Computed values

## Ag3TaSSe3 [R3m, no. 160]
PBEsol results
formation energy from the elements: -0.41 eV/atom

## Pb2TeCl2 [R-3m, no. 166]
r2SCAN+rVV10 results
formation energy from the elements: -1.00 eV/atom

## NiCu2Al3 [P-3m1]
PBEsol results
formation energy from the elements: -0.37 eV/atom

## TiAuZnGa [Pmmm]
r²SCAN results
formation energy from the elements: -0.38 eV/atom

## TaTi2N3 [P31m, no. 157]
PET-OMAD-S (machine-learned potential) results
formation energy from the elements: -1.33 eV/atom

## HfTiIn [P4/nmm]
r2SCAN+SOC results
formation energy from the elements: -0.02 eV/atom

## W5Pb [Cmmm, no. 65]
HSE06 results
formation energy from the elements: 0.62 eV/atom

## ordered In0.2Al0.8P0.8Sb0.2 [R3m, no. 160]
r²SCAN results
formation energy from the elements: -0.52 eV/atom

## Hg5Cu [P4/mmm, no. 123]
optB88-vdW results
formation energy from the elements: 0.12 eV/atom

## CoPt7Ge2 [Cm, no. 8]
PBEsol results
formation energy from the elements: -0.16 eV/atom

## InAt3 [C2/m, no. 12]
HSE06+D3(BJ) results
formation energy from the elements: -0.71 eV/atom

## CuIn2 [P4/nmm, no. 129]
r2SCAN+SOC results
remark: doubtful: it includes the strain energy of another functional's geometry
formation energy from the elements: 0.05 eV/atom

## CSi3 [Pmmn, no. 59]
r²SCAN results
formation energy from the elements: 0.13 eV/atom

## CuGeBi [P3m1]
HSE06 results
formation energy from the elements: 0.22 eV/atom

## Li4CdN2 [R-3m]
PBEsol results
formation energy from the elements: -0.33 eV/atom

## GaBAsSb [P3m1, no. 156]
r2SCAN+D4 results
formation energy from the elements: 0.16 eV/atom

## Ti5Ta [P-62m]
OFR2 results
formation energy from the elements: 0.06 eV/atom

## Hf2N2Te [Immm, no. 71]
PBEsol results
formation energy from the elements: -1.54 eV/atom

## Cs2AuCl [Fm-3m, no. 225]
HSE06 results
formation energy from the elements: -1.12 eV/atom

## ordered Sn0.2Ge0.8S0.2Se0.8 [R3m, no. 160]
PBEsol results
formation energy from the elements: -0.29 eV/atom

## TiMoCo6 [P4/mmm, no. 123]
PET-OMat-S (machine-learned potential) results
formation energy from the elements: -0.16 eV/atom

## HfTiSnO6 [P312, no. 149]
RPA@r2SCAN results
formation energy from the elements: -2.85 eV/atom

## ordered BeSn0.5Ge0.5BiAs [C2, no. 5]
HSE06 results
formation energy from the elements: 0.02 eV/atom

## RePtMo2S8 [P-6m2, no. 187]
HSE06+D3(BJ) results
formation energy from the elements: -0.57 eV/atom

## Ba2ZnGa [P4/mmm, no. 123]
HSE06 results
formation energy from the elements: -0.23 eV/atom

## Pb3CdTe3S [Pmmm, no. 47]
r²SCAN results
formation energy from the elements: -0.50 eV/atom

## TiVB4 [Immm, no. 71]
r2SCAN+SOC results
formation energy from the elements: -0.94 eV/atom

## PtTiCu2 [Cmmm, no. 65]
PET-OMat-S (machine-learned potential) results
formation energy from the elements: -0.20 eV/atom

## V2CSn [R-3m, no. 166]
LDA results
formation energy from the elements: -0.37 eV/atom

## Sc2ZrPdCu2Al3 [Amm2, no. 38]
LDA results
remark: doubtful: it includes the strain energy of another functional's geometry
formation energy from the elements: -0.59 eV/atom

## NaRb2TlCl6 [R-3]
vdW-DF3-opt1 results
formation energy from the elements: -1.65 eV/atom

## HfZrMoIr [F-43m, no. 216]
BEEF-vdW results
formation energy from the elements: -0.57 eV/atom